We ran DFT-LDA on ScInAl2O6 in P-3m1 and found that its calculated band gap E_g is 2.9 eV.

When In2MgSiN4 in I-42m, No. 121 is calculated with HSE12, the calculated band gap E_g is 2.9 eV.